Calculated properties

HSE06@PBE run on LaCsNF (R3m), -1.5% uniaxial strain along [11-20] finished: theoretical minimum vertical band gap = 2.473 eV